[LAK ΔSCF on r2SCAN geometries] underdense amorphous InGaZnO4 of density 5.24 g/cm³, O atom (of those within 4 Å) whose 1s level changes most at interstitial H (charge -1) (remark: not checked against measurements; a learned potential made the glass; without the cell's charged background, about 0.2 eV higher per unit of positive charge; some sites aren't minima in HSE06; some sites include a lasting rearrangement of the glass; most sites probably have a lower form): O 1s XPS binding-energy shift from the element's average in the defect-free film (mean over the 4 sites with a bonding environment of 1 In, 1 Ga and 1 Zn) = -0.42 eV, O 1s XPS binding-energy shift from the element's average in the defect-free film (mean over the 3 sites with a bonding environment of 1 In, 1 Ga and 2 Zn) = -0.30 eV
[PBEsol ΔSCF on HSE06 geometries] non-crystalline HfO2 layer over a non-crystalline Al2O3 underlayer, O atom (bonded to 2 Hf at 1.93 to 1.94 Å with an angle of 154°; 5.7 Å from the defect's centre; 4.7 Å into the amorphous HfO2 from the interface) at an O vacancy (charge -1; spin moment 1 μB; 1.7 Å into the amorphous HfO2 from the interface) in a stack (remark: atoms' shifts narrowly missed their lab check; one small model of the interface; the mean of any spin-split line; includes a wider rearrangement of the stack): O 1s core-level shift with respect to the mean binding energy in the interior of a-HfO2 without the defect = -0.40 eV
[HSE06 ΔSCF on r2SCAN+rVV10 geometries] amorphous SiO2 with 4.1 Si-CH3 groups/nm², O atom (bonded to C and Si of the surface) of reacted atomic O (turned into CH3O (with CH3 from the slab, on Si)), 0.69 nm⁻² coverage (remark: not checked against measurements; one small patch, and a learned potential made the glass; other products may be lower): O 1s binding energy shift relative to O bonded to 2 H in gas-phase H2O = -2.67 eV
[PBEsol ΔSCF on r2SCAN+rVV10 geometries] OH-terminated m-HfO2(-111) (terminal OH: 2.3 nm⁻², bridging OH: 2.3 nm⁻²), O atom (bonded to C and Si; accepting an H bond from O) of intact adsorbed (3-aminopropyl)triethoxysilane, 0.76 nm⁻² coverage (remark: not checked against measurements; partly dissociated, with a bond stretched by over 18%; a bond of the surface opens): core-level O 1s binding-energy shift (relative to O bonded to C and Si in gaseous APTES) = -0.37 eV